Computed values

KCu2(SO4)2(OH)2 [C2/m] was studied in r2SCAN, where its elastic stiffness constant C11 equals 80.9 GPa, its elastic stiffness constant C12 equals 28.8 GPa, its elastic stiffness constant C13 equals 30.1 GPa, its elastic stiffness constant C22 equals 69.9 GPa, its elastic stiffness constant C23 equals 28.0 GPa and its elastic stiffness constant C33 equals 48.8 GPa.